Simulation summary

compound; method; remark; D_0 [eV]
gas-phase dissociation As(vinyl)2 → As(vinyl) + C2H3; CCSD(T)//ωB97X-D3(BJ); not checked against measurements; 3.02